DFT results

Within r²SCAN and HSE06, strontium aluminum ruthenium oxide (Sr4AlRuO8) [Cmmm] is found to have a static dielectric constant ε0 of 17.3.